Simulation summary

Q: What does HSE06 hybrid DFT give for Sn4Ge4SeSTe6 [P-1] (remark: doubtful: the cell and its end members may not have kept one structure)?
A: The alloy formation enthalpy from the C2/m parent compounds Sn$_{2}$Ge$_{2}$SeTe$_{3}$ and Sn$_{2}$Ge$_{2}$STe$_{3}$ is 0.315 meV/atom.